DFT results

[GGA-PBEsol] IrPtCu [P3m1, trigonal]: formation energy = 0.0 eV per atom
[DFT-LDA] ordered Ta₀.₅Nb₀.₅N [P-6m2, hexagonal] (remark: doubtful: it includes the strain energy of another functional's geometry): formation energy = -1.8 eV per atom
[PBE+U] Ba₃ScMnO₆ [C2/c, monoclinic]: formation energy = -3.0 eV per atom
[GGA-PBE] MoRu [Pm-3m]: formation energy = 0.3 eV per atom